Calculated properties

Compound  Space group  Functional  ΔH_mix relative to InGa3P3As (Amm2) and InAl3P3As (Amm2) [meV atom⁻¹]
ordered In0.25Al0.25Ga0.5P0.75As0.25  No. 6  AM05  -0.341